Simulation summary

tetragonal cadmium mercury telluride Cd4HgTe5 [I-4m2] by DFT (PBEsol) → average electron effective mass 0.03 mₑ
tetragonal Rh2NiAl3 intermetallic [P4/mmm], (110) slab, film thickness 8.4 Å by MS-B86bl (remark: doubtful: it includes the strain energy of another functional's geometry) → surface energy γ 1.88 J/m2
copper phosphide Cu2P, (111)-oriented film, about 12 Å thick, with iridium in place of the outermost copper by DFT (r2SCAN) → near-Fermi-level density of states (DOS, window half-width ≈ 0.2 eV) 0.501 states/eV per atom
tetragonal LaRuAsO [P4/nmm] by hybrid DFT (HSE06) (remark: doubtful: it includes the strain energy of another functional's geometry) → heat of formation -2.06 eV/atom
MnPt2Al intermetallic, (110)-oriented film, about 12 Å thick, with indium in place of the outermost aluminum by DFT (PBEsol) → calculated energy band gap 0.00 eV
orthorhombic Ti2RuPt5 intermetallic [Pbam], neutral Ti vacancy defect (Vac_Ti), supercell of 32 atoms by DFT (r2SCAN) → near-Fermi-level density of states (DOS, window half-width ≈ 0.4 eV) 0.611 states/eV per atom
trigonal Ga2Al6N7P [P3m1], Pb atom occupying an Al lattice site (Pb_Al) (site 6 of 6), 1 out of 18 by optPBE-vdW → near-Fermi-level density of states (DOS, window half-width ≈ 0.4 eV) 0.059 states/eV per atom
chalcopyrite CuInTe2, Mo atom occupying an In lattice site (Mo_In), 1 out of 8 by DFT (PBEsol) → energy of substitution 2.72 eV
trigonal cesium lithium chromium iodide Cs2LiCrI6 [P-3m1], neutral interstitial O (O_i), 30-atom cell, chemical potentials of the pure elements by DFT (r2SCAN) → formation energy 1.94 eV
monoclinic Sc4N2O3 [C2/m] by MACE-MPA-0+D3(BJ) (machine-learned potential) → Debye temperature from elastic wave velocities 674.0 K
tetragonal Cu2Al intermetallic [I41/amd], (001) slab, film thickness 22.2 Å by vdW-DF3-opt1 → near-Fermi-level density of states (DOS, window half-width ≈ 0.2 eV) 0.292 states/eV per atom
tetragonal VMnAl2 intermetallic [P4/mmm], neutral Mn antisite on the vanadium site (Mn_V), supercell of 32 atoms by DFT (r2SCAN) (remark: doubtful) → mean outward NN displacement Δr around the defect 0.014 Å, maximum change in position of a host atom 0.046 Å
trigonal LaScPd2Ga2 intermetallic [P-3m1] by r2SCAN+SOC → near-Fermi-level density of states (DOS, window half-width ≈ 0.2 eV) 0.685 states/eV per atom
(10-11)-oriented hexagonal zirconium titanium antimonide ZrTi6Sb6 surface [P6/mmm], film thickness 8.6 Å by DFT (r2SCAN) → ⟨dNN⟩ 2.771 Å, vertical distance between the film's topmost and bottommost nuclei 7.273 Å, smallest interatomic separation 2.672 Å
orthorhombic SiO2 [Ibam], Bi atom occupying a Si lattice site (Bi_Si) (site 1 of 2), 1 out of 12 by DD-r2SCANH (remark: doubtful) → calculated largest gap near EF 4.671 eV; vs experimental value: undoped SiO2 (phase not stated): band gap 9.0 eV (indirect)
(100)-oriented tetragonal lanthanum copper phosphide LaCu2P2 surface [I4/mmm], film thickness 7.7 Å by r2SCAN+SOC → vacuum work function 4.10 eV
tetragonal BaMgAg intermetallic [I4/mmm], (100) slab, film thickness 4.7 Å by N12 → vacuum work function 2.37 eV
rhombohedral indium gallium arsenide InGaAs2 [R3], neutral As vacancy defect (Vac_As) (site 1 of 4), supercell of 32 atoms by DFT (r2SCAN) (remark: doubtful) → total magnetization of the cell 1 μ_B
orthorhombic MgHf2In3 intermetallic [Cmmm], (100) slab, film thickness 4.2 Å by BEEF-vdW → near-Fermi-level density of states (DOS, window half-width ≈ 0.2 eV) 1.037 states/eV per atom
hexagonal Mg4LaCu intermetallic [P-62m], neutral Mg antisite on the La site (Mg_La), supercell of 54 atoms by DFT (r2SCAN) → mean outward NN displacement Δr around the defect -0.053 Å, maximum change in position of a host atom 0.126 Å
Sc2Rh3Ga [P-3m1], (10-10) surface, 11.4 Å film by rMS-RPBEl → near-Fermi-level density of states (DOS, window half-width ≈ 0.2 eV) 0.444 states/eV per atom
tetragonal calcium palladium aluminum germanide Ca2Pd4AlGe3 [P-4m2], Pb atom occupying an Al lattice site (Pb_Al), 1 out of 4 by hybrid DFT (HSE06) → near-Fermi-level density of states (DOS, window half-width ≈ 0.4 eV) 0.396 states/eV per atom
BaNiGa2 [Cmcm], Fe substituting for Ni, 1 in 8 by DFT (r2SCAN) → near-Fermi-level density of states (DOS, window half-width ≈ 0.4 eV) 0.556 states/eV per atom, spin polarization ratio near the Fermi energy -2.93 %, largest local spin magnetic moment μ_spin 2.699 μ_B
CeOsSi3 [I4mm], (100) surface, 6.2 Å film by DFT (r2SCAN) → calculated energy band gap 0.00 eV
trigonal Cd2SSe [P3m1] by PET-OMAD-S (machine-learned potential) → heat of formation -0.59 eV/atom
half-Heusler GdNiBi, neutral Ni self-interstitial (Ni_i), supercell of 24 atoms by DFT (r2SCAN) (remark: doubtful) → total magnetization of the cell 56.14 μ_B, largest local spin magnetic moment μ_spin 6.840 μ_B
CsK2OCl [P4/mbm] by hybrid DFT (HSE06) → compression modulus 20 GPa
monoclinic potassium calcium selenide K8CaSe9 [Cm], far configuration by DFT (LDA) (remark: doubtful: it includes the strain energy of another functional's geometry) → pair binding energy (negative = bound) 0.522 eV
tetragonal Mg4IrZn intermetallic [I4/m] by optB88-vdW → near-Fermi-level density of states (DOS, window half-width ≈ 0.4 eV) 0.420 states/eV per atom
Bi2S2Te [R3m], Ti substituting for Bi (next to 3 S and 3 Te), 1 in 14 by r2SCAN+D3(BJ) (remark: doubtful: the moment doesn't fit the electron count, so bands are partly filled on this k-mesh) → total magnetization of the cell 0.751 μ_B, largest local spin magnetic moment μ_spin 0.665 μ_B
trigonal MgYAu2Zn2 intermetallic [P-3m1], Cd atom occupying a Zn lattice site (Cd_Zn), 1 out of 12 by DFT (r2SCAN) → near-Fermi-level density of states (DOS, window half-width ≈ 0.4 eV) 0.425 states/eV per atom
hexagonal TiPtAl intermetallic [P63/mmc], Ge atom occupying an Al lattice site (Ge_Al), 1 out of 12 by DFT (r2SCAN) → near-Fermi-level density of states (DOS, window half-width ≈ 0.4 eV) 0.684 states/eV per atom